Mn_Al (site 2 of 3) in Ga4Al3N7 in Cm (11.1% Mn) was studied in HSE, where its calculated maximum gap around the Fermi energy equals 1.668 eV, its calculated energy gap between occupied and unoccupied states equals 1.668 eV, its net spin magnetisation per cell equals 4 Bohr magnetons and its maximum atom-resolved spin moment equals 3.429 Bohr magnetons.